Calculated properties

Pd₃Au₃Sn₂ [R3̄m, No. 166]
functional: revTPSS
remark: doubtful: it includes the strain energy of another functional's geometry
energy of formation: -0.3 eV per atom

NbW₃Se₄Te₄ [Pm, No. 6]
functional: r2SCAN+rVV10
remark: doubtful: it includes the strain energy of another functional's geometry
energy of formation: -0.4 eV per atom

TiSnS₄ [P3m1, No. 156], +1% biaxial strain in the (0001) plane
functional: MACE-MPA-0+D3(BJ) (machine-learned potential)
energy relative to the unstrained cell: 2.129 meV/atom
mean in-plane stress, positive in tension: 1.617 GPa

A15 V₃Al, no spin
functional: PBEsol
remark: doubtful: it includes the strain energy of another functional's geometry
energy relative to the ferromagnetic start: -0.22 meV per V atom